[DFT (r2SCAN)] ZrC (space group Fm-3m), in tension along [111], other stresses relaxed: lowest phonon frequency at 12.5% tensile strain (small-supercell wavevectors, translational modes excluded, negative if imaginary) = 2.45 THz, lowest phonon frequency at 15% tensile strain (small-supercell wavevectors, translational modes excluded, negative if imaginary) = 1.31 THz
[PBEsol on HSE06 geometries] monoclinic HfO2(001) on amorphous SiO2, O vacancy (charge 0; 3.5 Å into the monoclinic HfO2 from the interface; nearest its centre are Hf at 2.0 Å, Hf at 2.0 Å and Hf at 2.1 Å) in a stack (remark: atoms' shifts narrowly missed their lab check; one small model of the interface): defect-induced chemical shift of the oxygen 1s binding energy (initial state, one atom, highest value among 3 environments at 2.7 Å from the defect centre) = 0.13 eV, initial-state O 1s XPS shift produced by the defect at a single atomic site 2.8 Å from its center = 0.09 eV, defect-induced ΔE_B(O 1s) (initial state, averaged over 2 atoms 2.9 Å from the defect center) = 0.04 eV, initial-state O 1s XPS shift produced by the defect at a single atomic site 3.0 Å from its center = -0.02 eV, initial-state O 1s XPS shift produced by the defect at a single atomic site 3.3 Å from its center = 0.00 eV, initial-state Hf 4f XPS shift produced by the defect at a single atomic site 3.5 Å from its center = 0.02 eV
[r²SCAN with semicore states] amorphous In-Zn oxide (In:Zn = 2:1), O atom (bonded to 3 In at 2.00 to 2.11 Å), defect-free, quenched sample 7 (remark: such values missed their lab check; a learned potential made the glass): nuclear quadrupole coupling constant C_Q of ¹⁷O = 4.60 MHz
[DFT (LDA)] polar orthorhombic (Pca21) Hf0.5Zr0.5O2 with Eu on 12.5% of the cation sites and compensating vacancies on 3.12% of the O sites, stress-free, one quasi-random Hf14Zr14Eu4O62 cell, uniform polarization reversal with oxygen crossing the cation planes, through Pbcm (remark: the same calculation in r2SCAN+rVV10 missed its lab check; real films switch at far lower fields): E_c (intrinsic, max. path slope, forward) = 20.9 MV/cm, backward-switching intrinsic E_c, from the steepest gradient of the energy–polarization path = 29.2 MV/cm
[ωB97M-V/SMD//B3LYP-D4] transition state 2 for aqueous-phase rupture of the Ge–O bond by HF plus H3O⁺ in a Ge(OGeH3)(OH)2-OGeH3 cluster representing GeO2, 3 further explicit waters, etchant at 1 mol/L, its parts already together, associative path; at this point: Ge-O breaks: Ge-O Wiberg bond order (bond to the leaving group) = 0.05, q_IAO(central Ge) = 1.83 e, IAO partial charge of the leaving oxygen atom = -0.81 e
[r²SCAN+rVV10] 4-atom zinc cluster on the bare (001) face of β-Mo2N, lowest form found, unreacted with the surface (remark: this method missed its lab check; a much lower form may have been missed; the slab's magnetism may be an artefact; the heaped form may be barely stable, or a saddle): E_b/n relative to isolated adatoms (positive = attractive) = 0.11 eV, energy cost of splitting off one atom as an isolated adatom = 0.40 eV, E_f/atom, referenced to the bulk metal = -0.22 eV, average energy per atom needed to remove all atoms of the cluster from the surface to vacuum as free atoms = 1.91 eV, energy to split into supported clusters of 2 and 2 atoms = 1.22 eV
[PBEsol on HSE06 geometries] B4 ZnO, (S_O + N_O) complex, charge 0, spin 1/2, about Cs symmetry, nucleus: O with 4 Zn at 1.97 to 1.99 Å, 3.13 Å from the atom with the most spin, mean of 2 alike: ¹⁷O A_iso = -7.71 MHz, anisotropic part b of the ¹⁷O hyperfine interaction (A∥ = a_iso + 2b) = -5.52 MHz, C_Q(¹⁷O) = -0.23 MHz, Voronoi spin population of the atom = 0.033 electrons
[DFT (r2SCAN)] V_O + F near the interface of a-Al2O3 on a-InGaZnO4, 2.4 Å into the amorphous InGaZnO4 from interface 1 (remark: one site in one model; a nearby site is lower; a lower state of another sort isn't counted; a lower structure may be missing; not checked against measurements): binding energy relative to interstitial F 6.3 Å into amorphous InGaZnO4, bound positive, Fermi level at the amorphous InGaZnO4 valence band edge = 1.96 eV
[rev-vdW-DF2 with HSE06 band edges] zinc-blende GaP (space group F-43m), interstitial Li, with the pure elements as reservoirs (remark: a lower state may be missing; not checked against measurements): E_form (E_F at midgap) = 0.00 eV, favored charge state for the Fermi level at the gap center = 1 e
[RPBE ΔSCF on r²SCAN+rVV10 geometries] clean C54 TiSi2(001) surface, surface Ti atom (bonded to 7 Si, and to O of the adsorbate; level with the adsorbate-free surface's top heavy atom) beside intact adsorbed HCHO, coverage 0.64 per nm² (remark: its lab check passed, but had no case like this; the thin slab distorts; the surface is metastable, as it has a lower form; its calibration, in a metal, may not carry over): binding energy of the Ti 2p3/2 photoemission line (zero at the Fermi level, calibrated using one measured line) = 453.93 eV
[hybrid DFT (HSE06)] interstitial H near the interface of Hf0.5Zr0.5O2/SiO2 on Si(001), 1.3 Å into the amorphous SiO2 from interface 1, the upper (001) face of Si against SiO2, bonded to 1 Si at charge +1, bonded to 1 Si at charge -1 (remark: one site in one model; its rebonding leaves an atom further out short of a bond; not converged with the cell's size; its depth differs with its charge; this method missed its lab check): effective U for charge state 0 = 0.24 eV
[r²SCAN on HSE06 geometries] cubic Y2O3 (space group Ia-3, No. 206), (N_O + F_O) complex, charge +1, spin 1/2, about C1 symmetry, nucleus: Y with 5 O at 2.21 to 2.32 Å and 1 N at 2.48 Å, 2.48 Å from the atom with the most spin (remark: the isotropic part lacks core polarization): isotropic hyperfine constant a of yttrium-89 = -19.3 MHz, ⁸⁹Y dipolar hyperfine coupling constant T (A∥ = A_iso + 2T) = -7.20 MHz
[DFT (r2SCAN)] Mo diffusion along the coincidence interface of Ru(0001) with Ta-terminated WC-type TaN(0001), matched at 16:13 surface cells, rotated by 13.9°, TaN strained by 2.2% and 2.2% (remark: this method missed its lab check; an idealized interface; metastable, as the host can rebuild around the defect): activation energy for migration of the Mo–vacancy pair on Ru sites along [2-1-10] = 2.78 eV, activation energy for migration of the Mo–vacancy pair on Ru sites along [01-10] = 2.78 eV
[LC-ωPBE-D3(BJ)/SMD//B3LYP-D4 with no outer waters] aqueous conversion of [Sc(SO4)2(H2O)4]⁻ (pentagonal bipyramidal, singlet, ligand bound by 3 sulfuryl O) to [Sc(SO4)2(H2O)4]⁻ (octahedral, singlet, ligand bound by 2 sulfuryl O), ligand, in any protonation state: sulfate (remark: not checked against measurements): change in standard Gibbs free energy at 25 °C = 3.6 kJ mol⁻¹
[RPBE at r²SCAN's lattice] diamond (C), (O_C + O_C) complex, charge -1, Cs but nearly C2h symmetry, atom: the defect's O with the shorter distance to its nearest C, with 2 C as neighbours: Einstein frequency along the stiffest axis (all other atoms fixed) = 903 cm-1
[DD-PBE0 on HSE06 geometries] hexagonal La2O3 (space group P-3m1, No. 164), (O_i + Si_La) complex, charge 0, spin 1/2, about C1 symmetry, nucleus: O with 1 Si at 1.66 Å and 3 La at 2.63 to 2.79 Å, 4.63 Å from the atom with the most spin (remark: this charge is never the stable one): ¹⁷O A_iso = -2.71 MHz, anisotropic part b of the ¹⁷O hyperfine interaction (A∥ = a_iso + 2b) = -3.23 MHz, C_Q(¹⁷O) = -3.26 MHz, Voronoi spin population of the atom = 0.018 electrons
[LAK ΔSCF on r²SCAN geometries] amorphous In-Ga-Zn oxide (In:Ga:Zn = 3:1:2), Ga atom (with a share of the trapped electrons; neighbours O at 1.92, 1.94 and 2.05 Å; nearest metal In at 2.87 Å; 2.45 Å from the defect) at interstitial H (charge -1; as a hydroxyl; nearest metals Ga at 2.4 Å, Ga at 2.5 Å, In at 2.6 Å, In at 2.7 Å and Zn at 3.2 Å) (remark: not checked against measurements; a learned potential made the glass; it may ionize in a larger cell; metals trap two of the electrons, and in HSE06 such forms are almost never as stable as charge +1; without the cell's charged background, about 0.2 eV higher per unit of positive charge): Ga 2p binding energy relative to the average for gallium in the defect-free film = -0.62 eV
[DFT (r2SCAN)] bixbyite In2O3, (O_i + W_In) complex, in its lowest form at each charge (remark: not checked against measurements): (+3/+1) CTL above the VBM = 0.28 eV, shift per unit pressure of the (+3/+1) defect level measured from the valence band edge, E_T − E_V = -19 meV/GPa, pressure coefficient of the depth of the (+3/+1) charge transition level below the conduction band edge = 52 meV/GPa
[optB86b-vdW on r²SCAN geometries] RuSi (space group Pm-3m, No. 221), vacancy-mediated Cd diffusion, on Si's site, paired with a vacancy of Si, rich limits set by the pure elements or spontaneous vacancies, ignoring other compounds (remark: the same calculation in r2SCAN missed its lab check; may not be converged with the cell's size; diffusion in real samples may be far faster): diffusion activation energy at the equilibrium vacancy concentration under Ru-rich conditions = 2.10 eV, diffusion activation energy at the equilibrium vacancy concentration under Si-rich conditions = 2.70 eV
[PBEsol ΔSCF on HSE06 geometries] a-HfO2-coated a-In3GaZn2O8, O atom (bonded to 4 Hf at 2.10 to 2.17 Å; 3.4 Å from the defect's centre; 5.7 Å into the amorphous HfO2 from the interface) at interstitial H (charge +1; 5.6 Å into the amorphous HfO2 from the interface) in a stack (remark: atoms' shifts narrowly missed their lab check; one small model of the interface): O 1s binding energy shift with respect to the same atom without the defect = 0.34 eV, initial-state component of the O 1s CLS vs. the same atom in the defect-free cell = 0.31 eV, core-hole screening contribution to the O 1s shift with respect to the same atom in the absence of the defect = 0.03 eV
[CCSD(T)//ωB97X-D3(BJ)] the gas-phase protolysis SiI2(OCH3)2 + HI → SiI3OCH3 + CH3OH: Δ_rH(298 K) = 45.1 kJ mol⁻¹
[PW6B95-D3(BJ)//ωB97X-D3(BJ)] gas-phase ligand-exchange reaction TaF5 + Ga(CH3)3 → Ta(CH3)F4 + Ga(CH3)2F (remark: not checked against measurements): Δ_rH(298 K) = 30.0 kJ mol⁻¹
[hybrid DFT (HSE06)] ZrO2:(Sc,W) in the polar Pca2₁ phase, on 12.5% and 6.25% of cation sites respectively, stress-free, one quasi-random Zr26Sc4W2O64 cell (remark: not checked against measurements): calculated energy band gap (counting any defect levels) = 3.95 eV
[RPBE on rescaled r²SCAN geometries] Al (space group Fm-3m, No. 225), F-N pair (F off-centre on a vacant Al site and interstitial N), 108-site supercell, 2.69 Å apart, sharing 1 host neighbour, F beside 3 Al, N beside 4 Al (remark: not checked against measurements; may include binding to the vacancy beside F; the interaction reaches far, so further shells and periodic images may matter): E_bind (> 0 attractive, < 0 repulsive) = 0.298 eV
[RPBE ΔSCF on r²SCAN+rVV10 geometries] bare Ta(110) slab, C atom (bonded to 3 H and C) of intact adsorbed acetic acid, coverage 0.81 per nm² (remark: not checked against measurements; at best metastable, as a reacted form is lower): work-function-corrected C 1s BE shift (adsorbate-free surface Φ added) relative to C bonded to 3 H and C in gas-phase AcOH = -1.35 eV
[PBE0-D3(BJ)/SMD//B3LYP-D4] aqueous Si(SiH3)3–Cl + H3O⁺ acid hydrolysis reaction (Si–Cl cleavage, cluster model of Si following a halogen etch), 1 further explicit water, etchant at 1 mol/L, direct path with no adduct (remark: this method missed its lab check; with so few waters the separated reactants lie too high, so the etchant seems too reactive): Gibbs free energy of association of the separated reactants into the reactant complex at 25 °C = 30.8 kJ mol⁻¹
[LAK on r²SCAN geometries] amorphous Ga-Zn oxide (Ga:Zn = 1:5), Zn atom (bonded to 4 O; to 5 O without the defect; 2.77 Å from the defect) at interstitial H (charge -1; as H on metal; nearest metals Zn at 1.6 Å, Zn at 1.6 Å, Zn at 2.8 Å, Zn at 2.9 Å and Zn at 3.2 Å) (remark: such values missed their lab check; a learned potential made the glass; usually not the lowest form at this charge; includes a lasting rearrangement of the glass; the sign means little, as η is near 1): C_Q(⁶⁷Zn) = -26.9 MHz
[r²SCAN+rVV10] short-circuited Au(001)/PbZr0.5Ti0.5O3(001)/Au(001) capacitor with a tetragonal P4mm film, 17 cation planes thick, ending in PbO, ordered alloy, fcc Au strained to fit the film, abrupt single-domain model, planes counted from the interface that the polarization points away from (remark: not checked against measurements): average Bader charge of the cations in cation plane 13 = 1.40 e, average Bader charge of the cations in cation plane 14 = 2.47 e, average Bader charge of the cations in cation plane 15 = 1.40 e, average Bader charge of the cations in cation plane 16 = 2.46 e, average Bader charge of the cations in cation plane 17 = 1.16 e
[HISS + one-dimensional multiphonon theory with HSE06 coupling] rutile GeO2 (space group P42/mnm), Mn on Ge's site, net spin 3 μB at charge 0 and 4 μB at charge -1 (remark: such values missed their lab check badly, and real capture can be far faster): direct multiphonon electron capture cross-section at 300 K, charge state 0 = 1.5e-17 cm²
[DFT (r2SCAN)] α-Al2O3, Mo_Al defect, net spin 3 μB at charge 0 and 2 μB at charge -1 (remark: the carrier changes its orbital on the way; from an extrapolated curve; such barriers missed their lab check, and real ones can be far lower): E_b,n (classical, CC diagram, q = 0 before capture) = 0.00 eV
[hybrid DFT (HSE06)] O_i near the a-Al2O3/a-InGa3Zn2O8 interface, 0.2 Å into the amorphous Al2O3 from interface 1, bonded to 1 Ga + 1 O at charge +1, bonded to 2 Ga + 1 Zn at charge -2, Fermi level at the VBM of amorphous InGa3Zn2O8, against O2 molecules (remark: one site in one model; its depth differs with its charge; not checked against measurements): ΔE_f, charge state -1 = 3.27 eV, ΔE_f, charge state -2 = 5.12 eV
[DFT (r2SCAN)] Fe on Ga's site with added H near the interface of Si3N4 on the polar faces of GaN, 3.2 Å into the GaN from interface 1, the Ga face, (0001), of GaN against Si3N4 (remark: one site in one model; not checked against measurements): E_bind(H) referenced to H interstitial 4.9 Å deep in GaN, E_F at valence-band maximum of GaN, positive for binding = -0.01 eV